## ordered Sc0.25In0.75N in R3m, #160
r2SCAN meta-GGA results
cell parameter a: 3.523 angstrom
unit-cell edge length c: 34.29 angstrom

## ScTe in P63/mmc, #194, (11-20) surface, 8.1 Å thick layer
r2SCAN meta-GGA results
mean nearest-neighbour distance: 2.833 angstrom
film thickness (nucleus to nucleus): 6.794 angstrom
min. internuclear distance: 2.785 angstrom

## Ti3Ga, (111)-oriented film, thickness of about 9 Å, with substitution of the outermost Ga by Zn
WC results
density of states N(E) averaged over approximately E_F ± 0.2 eV: 1.186 states/eV per atom
degree of spin polarisation around E_F: 3.08 %
highest spin magnetic moment among all atomic sites: 0.169 μ_B

## RuCoNi2 in R-3m, #166, (11-20) surface, 7.6 Å thick layer
optB86b-vdW results
net magnetic moment μ: 0.68 Bohr magnetons per atom